First-principles data

GGA-PBEsol predicts that AlB6N7 [R3] has a ΔHf of -1.24 eV per atom.
GGA-PBEsol predicts that PdAg2Sn4 [R-3m, No. 166] has a ΔHf of -0.15 eV per atom.
GGA-PBEsol gives YInTi2O7 [Imma, No. 74] a ΔHf of -2.89 eV per atom.
BEEF-vdW gives C6H14AuN4O12 [P-1, No. 2] (remark: doubtful: it includes the strain energy of another functional's geometry) a ΔHf of -0.71 eV per atom.
HSE predicts that TiNi3 [Pmmn, No. 59] (remark: doubtful: it includes the strain energy of another functional's geometry) has a ΔHf of -0.37 eV per atom. Measurements on TiNi3 (P63/mmc) find a formation enthalpy of -138.8 kJ/mol (298 K).
LAK gives Ca3Hf2S7 [I4/mmm] (remark: doubtful: it includes the strain energy of another functional's geometry) a ΔHf of -1.88 eV per atom.
TPSS gives CsAlTe2 [Ama2] (remark: doubtful: it includes the strain energy of another functional's geometry) a ΔHf of -0.86 eV per atom.
HSE gives Ti6CrNi5 [Cmmm, No. 65] a ΔHf of -0.19 eV per atom.